First-principles data

gaseous SnHEt3 (name: triethylhydridotin) was studied in binary-encounter-Bethe (BEB) theory on G0W0 levels//ωB97X-D3(BJ) (remark: not checked against measurements), where its 70 eV total electron ionisation (EI) cross-section equals 23.3 Å², its 100 eV total electron ionisation (EI) cross-section equals 22.2 Å², its 200 eV total electron ionisation (EI) cross-section equals 17.1 Å², its 500 eV total electron ionisation (EI) cross-section equals 9.77 Å² and its 1000 eV total electron ionisation (EI) cross-section equals 5.85 Å².

Within binary-encounter-Bethe (BEB) theory on G0W0 levels//ωB97X-D3(BJ), gaseous PtCl(CO)2 (name: dicarbonylchloroplatinum) (remark: not checked against measurements) is found to have a 70 eV total electron ionisation (EI) cross-section of 15.5 Å², a 100 eV total electron ionisation (EI) cross-section of 15.4 Å², a 200 eV total electron ionisation (EI) cross-section of 12.6 Å², a 500 eV total electron ionisation (EI) cross-section of 7.63 Å² and a 1000 eV total electron ionisation (EI) cross-section of 4.68 Å².

Within binary-encounter-Bethe (BEB) theory on G0W0 levels//ωB97X-D3(BJ), gaseous SeCl(OtBu) (name: (tert-butoxo)chloroselenium) (remark: not checked against measurements) is found to have a 70 eV total electron ionisation (EI) cross-section of 20.8 Å², a 100 eV total electron ionisation (EI) cross-section of 20.1 Å², a 200 eV total electron ionisation (EI) cross-section of 15.7 Å², a 500 eV total electron ionisation (EI) cross-section of 9.15 Å² and a 1000 eV total electron ionisation (EI) cross-section of 5.52 Å².

gaseous FeI2(CO) (name: carbonyldiiodoiron) was studied in binary-encounter-Bethe (BEB) theory on G0W0 levels//ωB97X-D3(BJ) (remark: not checked against measurements), where its 70 eV total electron ionisation (EI) cross-section equals 17.0 Å², its 100 eV total electron ionisation (EI) cross-section equals 16.1 Å², its 200 eV total electron ionisation (EI) cross-section equals 12.6 Å², its 500 eV total electron ionisation (EI) cross-section equals 7.47 Å² and its 1000 eV total electron ionisation (EI) cross-section equals 4.57 Å².

gaseous TeS2 (name: tellurium disulfide) was studied in binary-encounter-Bethe (BEB) theory on G0W0 levels//ωB97X-D3(BJ) (remark: not checked against measurements), where its 70 eV total electron ionisation (EI) cross-section equals 13.1 Å², its 100 eV total electron ionisation (EI) cross-section equals 12.0 Å², its 200 eV total electron ionisation (EI) cross-section equals 8.71 Å², its 500 eV total electron ionisation (EI) cross-section equals 4.76 Å² and its 1000 eV total electron ionisation (EI) cross-section equals 2.80 Å².

gaseous SiH3(SMe) (name: (methanethiolato)silane) was studied in binary-encounter-Bethe (BEB) theory on G0W0 levels//ωB97X-D3(BJ) (remark: not checked against measurements), where its 70 eV total electron ionisation (EI) cross-section equals 11.7 Å², its 100 eV total electron ionisation (EI) cross-section equals 10.9 Å², its 200 eV total electron ionisation (EI) cross-section equals 8.19 Å², its 500 eV total electron ionisation (EI) cross-section equals 4.58 Å² and its 1000 eV total electron ionisation (EI) cross-section equals 2.72 Å².

Within binary-encounter-Bethe (BEB) theory on G0W0 levels//ωB97X-D3(BJ), gaseous Al(acac)3 (name: tris(acetylacetonato)aluminium) (remark: not checked against measurements) is found to have a 70 eV total electron ionisation (EI) cross-section of 51.3 Å², a 100 eV total electron ionisation (EI) cross-section of 50.6 Å², a 200 eV total electron ionisation (EI) cross-section of 40.9 Å², a 500 eV total electron ionisation (EI) cross-section of 24.4 Å² and a 1000 eV total electron ionisation (EI) cross-section of 14.9 Å².

Within binary-encounter-Bethe (BEB) theory on G0W0 levels//ωB97X-D3(BJ), gaseous iPrNH2 (name: isopropylamine) (remark: not checked against measurements) is found to have a 70 eV total electron ionisation (EI) cross-section of 11.7 Å², a 100 eV total electron ionisation (EI) cross-section of 11.4 Å², a 200 eV total electron ionisation (EI) cross-section of 9.04 Å², a 500 eV total electron ionisation (EI) cross-section of 5.29 Å² and a 1000 eV total electron ionisation (EI) cross-section of 3.20 Å².

Within binary-encounter-Bethe (BEB) theory on G0W0 levels//ωB97X-D3(BJ), gaseous TiPhCl3 (name: trichloro(phenyl)titanium) (remark: not checked against measurements) is found to have a 70 eV total electron ionisation (EI) cross-section of 27.3 Å², a 100 eV total electron ionisation (EI) cross-section of 26.4 Å², a 200 eV total electron ionisation (EI) cross-section of 20.7 Å², a 500 eV total electron ionisation (EI) cross-section of 12.0 Å² and a 1000 eV total electron ionisation (EI) cross-section of 7.26 Å².

gaseous MoBr4 (name: molybdenum tetrabromide) was studied in binary-encounter-Bethe (BEB) theory on G0W0 levels//ωB97X-D3(BJ) (remark: not checked against measurements), where its 70 eV total electron ionisation (EI) cross-section equals 21.9 Å², its 100 eV total electron ionisation (EI) cross-section equals 20.6 Å², its 200 eV total electron ionisation (EI) cross-section equals 15.5 Å², its 500 eV total electron ionisation (EI) cross-section equals 8.75 Å² and its 1000 eV total electron ionisation (EI) cross-section equals 5.22 Å².

Within binary-encounter-Bethe (BEB) theory on G0W0 levels//ωB97X-D3(BJ), gaseous MoMeCl4 (name: tetrachloro(methyl)molybdenum) (remark: not checked against measurements) is found to have a 70 eV total electron ionisation (EI) cross-section of 22.1 Å², a 100 eV total electron ionisation (EI) cross-section of 21.2 Å², a 200 eV total electron ionisation (EI) cross-section of 16.4 Å², a 500 eV total electron ionisation (EI) cross-section of 9.44 Å² and a 1000 eV total electron ionisation (EI) cross-section of 5.67 Å².

gaseous Htriaz (name: 1,3-diisopropyltriazene) was studied in binary-encounter-Bethe (BEB) theory on G0W0 levels//ωB97X-D3(BJ) (remark: not checked against measurements), where its 70 eV total electron ionisation (EI) cross-section equals 23.9 Å², its 100 eV total electron ionisation (EI) cross-section equals 23.4 Å², its 200 eV total electron ionisation (EI) cross-section equals 18.7 Å², its 500 eV total electron ionisation (EI) cross-section equals 11.0 Å² and its 1000 eV total electron ionisation (EI) cross-section equals 6.65 Å².

gaseous TeH(SH) (name: hydrido(sulfanyl)tellurium) was studied in binary-encounter-Bethe (BEB) theory on G0W0 levels//ωB97X-D3(BJ) (remark: not checked against measurements), where its 70 eV total electron ionisation (EI) cross-section equals 10.2 Å², its 100 eV total electron ionisation (EI) cross-section equals 9.32 Å², its 200 eV total electron ionisation (EI) cross-section equals 6.73 Å², its 500 eV total electron ionisation (EI) cross-section equals 3.67 Å² and its 1000 eV total electron ionisation (EI) cross-section equals 2.16 Å².

gaseous MoOCl(NH2) (name: amidochlorooxomolybdenum) was studied in binary-encounter-Bethe (BEB) theory on G0W0 levels//ωB97X-D3(BJ) (remark: not checked against measurements; a ground state's spin is unsure), where its 70 eV total electron ionisation (EI) cross-section equals 12.8 Å², its 100 eV total electron ionisation (EI) cross-section equals 12.6 Å², its 200 eV total electron ionisation (EI) cross-section equals 10.1 Å², its 500 eV total electron ionisation (EI) cross-section equals 6.05 Å² and its 1000 eV total electron ionisation (EI) cross-section equals 3.69 Å².

gaseous BMe2(CH2Ph) (name: (benzyl)dimethylborane) was studied in binary-encounter-Bethe (BEB) theory on Hartree-Fock orbitals with an ωB97M-V threshold (remark: not checked against measurements), where its 70 eV total electron ionisation (EI) cross-section equals 22.8 Å², its 100 eV total electron ionisation (EI) cross-section equals 22.1 Å², its 200 eV total electron ionisation (EI) cross-section equals 17.4 Å², its 500 eV total electron ionisation (EI) cross-section equals 10.2 Å² and its 1000 eV total electron ionisation (EI) cross-section equals 6.15 Å².

gaseous SbMe2(SMe) (name: (methanethiolato)dimethylantimony) was studied in binary-encounter-Bethe (BEB) theory on G0W0 levels//ωB97X-D3(BJ) (remark: not checked against measurements), where its 70 eV total electron ionisation (EI) cross-section equals 19.1 Å², its 100 eV total electron ionisation (EI) cross-section equals 17.9 Å², its 200 eV total electron ionisation (EI) cross-section equals 13.4 Å², its 500 eV total electron ionisation (EI) cross-section equals 7.55 Å² and its 1000 eV total electron ionisation (EI) cross-section equals 4.50 Å².